First-principles data

Task: estimate the optB88-vdW result for perovskite Ti3AlC (biaxially strained by -0.75% in the (001) plane).
Answer: density of states N(E) averaged over approximately E_F ± 0.2 eV 0.598 states/eV per atom

Q: What does PBEsol give for antifluorite Rb2S (space group Fm-3m) (biaxially strained by +1.6% in the (001) plane)?
A: The CBM effective mass is 0.33 m0.